## Heusler NbCo2Al [Fm-3m]
SCAN results
total magnetic moment per atom: 0.50 μ_B/atom
observed: saturation moment per atom 0.338 μB (at 4.2 or 5 K)

## anti-CdI2-type Ti2O [#164]
RPA@r2SCAN results
E_f: -1.93 eV/atom

## CdTi2Si [#166]
LDA results
volume: 17.4 Å³/atom

## SnBiSe3 [#11]
r2SCAN+rVV10 results
volume: 27.6 Å³/atom